AlTa2C (space group P6_3/mmc, #194), Ir substitutional on Ta by PBEsol on r2SCAN geometries (remark: not checked against measurements) → heat of solution of iridium (references: bulk Ir and bulk Ta) 2.04 eV
tungsten interstitial in amorphous Si4O5N2, charge q = +3, E_F − E_VBM = E_g/2, mean of the per-cell minimum-energy sites by DFT (r2SCAN) (remark: not checked against measurements; a learned potential made the glass) → dissolution energy relative to bulk W 8.33 eV, solution energy relative to an isolated W atom 0.40 eV
an extra Sb atom in amorphous W39Si23N38, relaxed from the largest voids, mean over sites by PBEsol on r2SCAN geometries (remark: not checked against measurements; a learned potential made the glass; the glass settled further at some sites) → dissolution energy relative to bulk Sb 0.96 eV
Pd2Si (space group P-62m, #189), C interstitial, minimum-energy position, 2 Si and 3 Pd around C, diamond as the C reservoir by RPBE on rescaled r2SCAN geometries (remark: not checked against measurements) → solution energy without ZPE correction 2.40 eV